First-principles data

r²SCAN+rVV10 gives polar orthorhombic (Pca21) Hf0.5Zr0.5O2 with Be on 3.12% of the cation sites and compensating vacancies on 1.56% of the O sites ((001) film, 0% biaxial strain, one Zr16Hf15BeO63 SQS) a mean bond length of Be of 1.564 Å.